Simulation summary

## isolated neutral S–K atom pair, lowest-energy state found, with respect to the isolated atoms
scalar-relativistic ωB97M-V results
remark: not checked against measurements
interatomic potential energy U(r) at r = 1.6 Å: 7.239 eV
interatomic potential energy U(r) at r = 1.8 Å: 2.408 eV
interatomic potential energy U(r) at r = 2 Å: -0.287 eV
interatomic potential energy U(r) at r = 2.2 Å: -1.702 eV

## isolated neutral Fe–Hf atom pair, lowest-energy state found, with respect to the isolated atoms
scalar-relativistic MP2 results
remark: not checked against measurements; lacks spin-orbit coupling, which matters here; less sure, as one determinant describes the pair poorly; far from CCSD(T), as second order isn't enough
interatomic potential energy U(r) at r = 1.2 Å: 32.99 eV
interatomic potential energy U(r) at r = 1.3 Å: 14.42 eV
interatomic potential energy U(r) at r = 1.5 Å: -3.032 eV
interatomic potential energy U(r) at r = 1.8 Å: -4.300 eV

## an isolated pair of neutral Al and Tc atoms, lowest electronic state found, relative to the separate atoms
scalar-relativistic ωB97M-V results
remark: not checked against measurements
interatomic potential energy U(r) at r = 1.8 Å: 0.779 eV
interatomic potential energy U(r) at r = 2 Å: -0.913 eV
interatomic potential energy U(r) at r = 2.2 Å: -1.552 eV

## isolated neutral Se–Sb atom pair, lowest-energy state found, with respect to the isolated atoms
scalar-relativistic r²SCAN results
remark: not checked against measurements
interatomic potential energy U(r) at r = 0.7 Å: 855.2 eV
interatomic potential energy U(r) at r = 0.8 Å: 521.8 eV
interatomic potential energy U(r) at r = 0.9 Å: 319.2 eV
interatomic potential energy U(r) at r = 1 Å: 199.8 eV
interatomic potential energy U(r) at r = 1.1 Å: 128.5 eV
interatomic potential energy U(r) at r = 1.2 Å: 84.29 eV

## isolated neutral Cl–Cu atom pair, lowest-energy state found, with respect to the isolated atoms
scalar-relativistic ωB97M-V results
remark: not checked against measurements
interatomic potential energy U(r) at r = 0.5 Å: 948.1 eV
interatomic potential energy U(r) at r = 0.6 Å: 521.9 eV
interatomic potential energy U(r) at r = 0.7 Å: 284.9 eV
interatomic potential energy U(r) at r = 0.8 Å: 162.6 eV
interatomic potential energy U(r) at r = 0.9 Å: 97.34 eV
interatomic potential energy U(r) at r = 1 Å: 60.16 eV

## isolated neutral Ar–Mo atom pair, lowest-energy state found, with respect to the isolated atoms
scalar-relativistic CCSD(T) results
remark: not checked against measurements
interatomic potential energy U(r) at r = 1.4 Å: 26.27 eV
interatomic potential energy U(r) at r = 1.5 Å: 18.05 eV
interatomic potential energy U(r) at r = 1.6 Å: 12.40 eV
interatomic potential energy U(r) at r = 1.8 Å: 5.974 eV
interatomic potential energy U(r) at r = 2 Å: 3.121 eV
interatomic potential energy U(r) at r = 2.2 Å: 1.625 eV

## isolated neutral Nb–Re atom pair, lowest-energy state found, with respect to the isolated atoms
scalar-relativistic r²SCAN results
remark: not checked against measurements
interatomic potential energy U(r) at r = 0.35 Å: 10311.2 eV
interatomic potential energy U(r) at r = 0.4 Å: 7074.5 eV
interatomic potential energy U(r) at r = 0.45 Å: 4953.4 eV
interatomic potential energy U(r) at r = 0.5 Å: 3489.9 eV
interatomic potential energy U(r) at r = 0.6 Å: 1848.8 eV
interatomic potential energy U(r) at r = 0.7 Å: 1056.3 eV

## isolated neutral Nb–Cd atom pair, lowest-energy state found, with respect to the isolated atoms
scalar-relativistic Hartree-Fock results
remark: not checked against measurements
interatomic potential energy U(r) at r = 0.7 Å: 975.6 eV
interatomic potential energy U(r) at r = 0.8 Å: 575.5 eV
interatomic potential energy U(r) at r = 0.9 Å: 348.3 eV
interatomic potential energy U(r) at r = 1 Å: 219.2 eV
interatomic potential energy U(r) at r = 1.1 Å: 142.8 eV
interatomic potential energy U(r) at r = 1.2 Å: 95.57 eV

## isolated neutral Ca–Br atom pair, lowest-energy state found, with respect to the isolated atoms
scalar-relativistic ωB97M-V results
remark: not checked against measurements
interatomic potential energy U(r) at r = 1.2 Å: 59.23 eV
interatomic potential energy U(r) at r = 1.3 Å: 40.95 eV
interatomic potential energy U(r) at r = 1.4 Å: 28.43 eV
interatomic potential energy U(r) at r = 1.5 Å: 19.21 eV
interatomic potential energy U(r) at r = 1.6 Å: 12.41 eV
interatomic potential energy U(r) at r = 1.8 Å: 3.879 eV

## isolated neutral Se–Kr atom pair, lowest-energy state found, with respect to the isolated atoms
scalar-relativistic LDA results
remark: not checked against measurements
interatomic potential energy U(r) at r = 0.7 Å: 612.2 eV
interatomic potential energy U(r) at r = 0.8 Å: 367.5 eV
interatomic potential energy U(r) at r = 0.9 Å: 233.9 eV
interatomic potential energy U(r) at r = 1 Å: 154.1 eV
interatomic potential energy U(r) at r = 1.1 Å: 102.8 eV
interatomic potential energy U(r) at r = 1.2 Å: 68.50 eV

## isolated neutral Fe–Rh atom pair, lowest-energy state found, with respect to the isolated atoms
scalar-relativistic r²SCAN results
remark: not checked against measurements
interatomic potential energy U(r) at r = 0.6 Å: 1005.3 eV
interatomic potential energy U(r) at r = 0.7 Å: 542.1 eV
interatomic potential energy U(r) at r = 0.8 Å: 305.8 eV
interatomic potential energy U(r) at r = 0.9 Å: 179.2 eV
interatomic potential energy U(r) at r = 1 Å: 106.6 eV
interatomic potential energy U(r) at r = 1.1 Å: 63.13 eV

## isolated neutral Se–Pt atom pair, lowest-energy state found, with respect to the isolated atoms
scalar-relativistic r²SCAN results
remark: not checked against measurements
interatomic potential energy U(r) at r = 0.8 Å: 553.5 eV
interatomic potential energy U(r) at r = 0.9 Å: 340.7 eV
interatomic potential energy U(r) at r = 1 Å: 211.2 eV

## isolated neutral K–Hf atom pair, lowest-energy state found, with respect to the isolated atoms
scalar-relativistic Hartree-Fock results
remark: not checked against measurements; lacks spin-orbit coupling, which matters here
interatomic potential energy U(r) at r = 1 Å: 151.3 eV
interatomic potential energy U(r) at r = 1.1 Å: 102.0 eV
interatomic potential energy U(r) at r = 1.2 Å: 70.00 eV
interatomic potential energy U(r) at r = 1.3 Å: 49.21 eV
interatomic potential energy U(r) at r = 1.4 Å: 35.13 eV
interatomic potential energy U(r) at r = 1.5 Å: 25.18 eV

## an isolated pair of neutral Ne and Os atoms, lowest electronic state found, relative to the separate atoms
scalar-relativistic r²SCAN results
remark: not checked against measurements; lacks spin-orbit coupling, which matters here
interatomic potential energy U(r) at r = 2.6 Å: 0.110 eV
interatomic potential energy U(r) at r = 2.8 Å: 0.043 eV
interatomic potential energy U(r) at r = 3 Å: 0.010 eV

## an isolated pair of neutral Cl and Co atoms, lowest electronic state found, relative to the separate atoms
scalar-relativistic MP2 results
remark: not checked against measurements
interatomic potential energy U(r) at r = 1.1 Å: 34.25 eV
interatomic potential energy U(r) at r = 1.2 Å: 20.66 eV
interatomic potential energy U(r) at r = 1.3 Å: 11.84 eV
interatomic potential energy U(r) at r = 1.4 Å: 5.953 eV
interatomic potential energy U(r) at r = 1.5 Å: 2.034 eV
interatomic potential energy U(r) at r = 1.6 Å: -0.510 eV

## an isolated pair of neutral Mg and Nb atoms, lowest electronic state found, relative to the separate atoms
scalar-relativistic CCSD(T) results
remark: not checked against measurements
interatomic potential energy U(r) at r = 2.6 Å: -0.390 eV

## an isolated pair of neutral P and Ba atoms, lowest electronic state found, relative to the separate atoms
scalar-relativistic Hartree-Fock results
remark: not checked against measurements
interatomic potential energy U(r) at r = 0.25 Å: 8720.3 eV
interatomic potential energy U(r) at r = 0.3 Å: 5806.4 eV
interatomic potential energy U(r) at r = 0.35 Å: 3935.0 eV
interatomic potential energy U(r) at r = 0.4 Å: 2758.0 eV
interatomic potential energy U(r) at r = 0.45 Å: 2005.4 eV
interatomic potential energy U(r) at r = 0.5 Å: 1506.4 eV

## isolated neutral Be–C atom pair, lowest-energy state found, with respect to the isolated atoms
scalar-relativistic r²SCAN results
remark: not checked against measurements
interatomic potential energy U(r) at r = 0.6 Å: 47.92 eV
interatomic potential energy U(r) at r = 0.7 Å: 31.29 eV
interatomic potential energy U(r) at r = 0.8 Å: 20.42 eV
interatomic potential energy U(r) at r = 0.9 Å: 12.83 eV
interatomic potential energy U(r) at r = 1 Å: 7.702 eV
interatomic potential energy U(r) at r = 1.1 Å: 3.533 eV

## isolated neutral Tc–Te atom pair, lowest-energy state found, with respect to the isolated atoms
scalar-relativistic Hartree-Fock results
remark: not checked against measurements
interatomic potential energy U(r) at r = 0.35 Å: 8639.0 eV
interatomic potential energy U(r) at r = 0.4 Å: 5948.8 eV
interatomic potential energy U(r) at r = 0.45 Å: 4288.7 eV
interatomic potential energy U(r) at r = 0.5 Å: 3193.2 eV
interatomic potential energy U(r) at r = 0.6 Å: 1837.2 eV
interatomic potential energy U(r) at r = 0.7 Å: 1062.2 eV

## an isolated pair of neutral N and Hf atoms, lowest electronic state found, relative to the separate atoms
scalar-relativistic Hartree-Fock results
remark: not checked against measurements
interatomic potential energy U(r) at r = 0.5 Å: 753.5 eV
interatomic potential energy U(r) at r = 0.6 Å: 416.7 eV
interatomic potential energy U(r) at r = 0.7 Å: 235.6 eV

## isolated neutral He–F atom pair, lowest-energy state found, with respect to the isolated atoms
scalar-relativistic PBE0 results
remark: not checked against measurements
interatomic potential energy U(r) at r = 1.2 Å: 2.145 eV
interatomic potential energy U(r) at r = 1.3 Å: 1.390 eV
interatomic potential energy U(r) at r = 1.4 Å: 0.897 eV
interatomic potential energy U(r) at r = 1.5 Å: 0.576 eV
interatomic potential energy U(r) at r = 1.6 Å: 0.367 eV
interatomic potential energy U(r) at r = 1.8 Å: 0.143 eV

## isolated neutral Sc–Kr atom pair, lowest-energy state found, with respect to the isolated atoms
scalar-relativistic LDA results
remark: not checked against measurements
interatomic potential energy U(r) at r = 2 Å: 2.666 eV
interatomic potential energy U(r) at r = 2.2 Å: 1.079 eV
interatomic potential energy U(r) at r = 2.4 Å: 0.406 eV
interatomic potential energy U(r) at r = 2.6 Å: 0.139 eV
interatomic potential energy U(r) at r = 2.8 Å: 0.034 eV
interatomic potential energy U(r) at r = 3 Å: -0.013 eV

## an isolated pair of neutral Y and Sb atoms, lowest electronic state found, relative to the separate atoms
scalar-relativistic r²SCAN results
remark: not checked against measurements
interatomic potential energy U(r) at r = 0.7 Å: 995.8 eV
interatomic potential energy U(r) at r = 0.8 Å: 597.6 eV
interatomic potential energy U(r) at r = 0.9 Å: 372.6 eV
interatomic potential energy U(r) at r = 1 Å: 242.6 eV
interatomic potential energy U(r) at r = 1.1 Å: 163.1 eV
interatomic potential energy U(r) at r = 1.2 Å: 111.4 eV

## an isolated pair of neutral Ga and Y atoms, lowest electronic state found, relative to the separate atoms
scalar-relativistic r²SCAN results
remark: not checked against measurements
interatomic potential energy U(r) at r = 2.2 Å: -0.167 eV
interatomic potential energy U(r) at r = 2.4 Å: -1.185 eV